Simulation summary

Calculations on the ligand-exchange pathway from CrO2Cl2 + Al(CH3)3 to CrO2(CH3)Cl + Al(CH3)2Cl in the gas phase with ωB97M-V//ωB97X-D3(BJ) (remark: not checked against measurements) yield a Δ‡H at 298 K (singlet PES, referenced to separated reactants) of 6.0 kJ mol⁻¹.

Calculations on an H atom (neighbours Zn at 1.70 Å (which has 4 O), In at 2.41 Å (4 O); nearest O at 2.34 and 2.62 Å) at an O vacancy holding two H (charge +1; as two H on metals; the missing O was bonded to 3 In; nearest metals In at 2.1 Å, In at 2.1 Å, In at 2.2 Å, Zn at 3.3 Å and Zn at 3.4 Å) in amorphous In-Zn-O with In:Zn = 5:1 with HSE06 on r2SCAN geometries (remark: a learned potential made the glass; the structure isn't a minimum in HSE06; this form is never the stable one in HSE06) yield an A_iso(¹H) of 808 MHz, an A_min(¹H) (hyperfine principal value of smallest magnitude) of 806 MHz, a second-strongest principal hyperfine coupling to the hydrogen-1 nucleus of 807 MHz and a largest-magnitude eigenvalue of the ¹H hyperfine matrix of 812 MHz.

Calculations on a freestanding (001)-oriented HfO2 thin film 6 cation layers thick, cut from the ferroelectric orthorhombic Pca2_1 phase (c-axis polarization, 26 Å² cell, 1 H2O added to each surface, 1 H⁺ relocated from the positively poled to the negatively poled surface) with one-shot HSE06 on r2SCAN+rVV10 orbitals and geometries (remark: this method missed its lab check; sensitive to the arrangement of H; the k-mesh can miss a band edge) yield a bulk-referenced ionization potential of the positively polarized surface of 7.70 eV and an ionization energy from the bulk VBM at the negative polar surface of 6.46 eV.

With RPBE//rev-vdW-DF2, we obtain for Ru(cyclo[C(CHCH3)CHCHCHCH]) adsorbed on Al-terminated RuAl(100) precovered with 7.4 Al per nm² (surface cell area 1.07 nm²) (remark: the same calculation in rev-vdW-DF2 missed its lab check on clean surfaces) a formation energy relative to Ru(s), CH4(g) and H2(g) of 7.12 eV and a change in E_ads with respect to the pristine surface (positive = less strongly bound) of -1.08 eV.

With a collision-limit estimate on ωB97M-V//PBE0-D3(BJ), we obtain for the gas-phase reaction ZrCp2H2 → ZrCp2H + H (remark: not checked against measurements) an upper-bound log10 k(p→∞) at 200 °C, with k in s⁻¹ of -14.5, an upper-bound log10 k(p→∞) at 300 °C, with k in s⁻¹ of -8.9 and an upper-bound log10 k(p→∞) at 400 °C, with k in s⁻¹ of -5.0.

Calculations on an isolated slab of 5 cation layers cleaved from bulk rutile GeO2 (P42/mnm) along the (100) plane (clean surface) with one-shot HSE06 on r2SCAN+rVV10 orbitals and geometries (remark: not checked against measurements; the k-mesh can miss a band edge) yield an electron affinity measured from the bulk EC to the mean of the two surface vacuum levels of 5.86 eV.

With ωB97M-V//ωB97X-D3(BJ), we obtain for gaseous Ru(OMe)3⁺ (triplet, cation of: trimethoxoruthenium) (remark: the singlet is spin-contaminated, so the true gap may differ much) a singlet–triplet electronic energy gap (ES − ET) of 0.23 eV.

With HSE06, we obtain for C on Al's site next to interstitial O in α-Al2O3 (R-3c) (charge +2, spin 1/2, about C1 symmetry, nucleus: O with 1 O at 1.40 Å and 1 C at 1.41 Å, part of the defect, 2.08 Å from the atom with the most spin) a ¹⁷O A-tensor eigenvalue of smallest magnitude of -139 MHz, a ¹⁷O HFC principal value Aii (second largest in magnitude) of -143 MHz, an oxygen-17 hyperfine interaction tensor eigenvalue farthest from zero of -184 MHz and an A_iso^core(¹⁷O) of 8.83 MHz.